Calculated properties

formula & symmetry & system & functional & remark & result \\
\hline
Rb₄GaVF₁₂ & P3̄m1, no. 164 & +1.5% strain applied along the [0001] axis & r2SCAN+D3(BJ) & doubtful & hole conductivity effective mass (directional harmonic mean) 6.335 m0 \\
BaCdBiF & P4/nmm, no. 129 & +2% strain applied along the [001] axis & PBE & - & theoretical band gap Eg 0.3 eV \\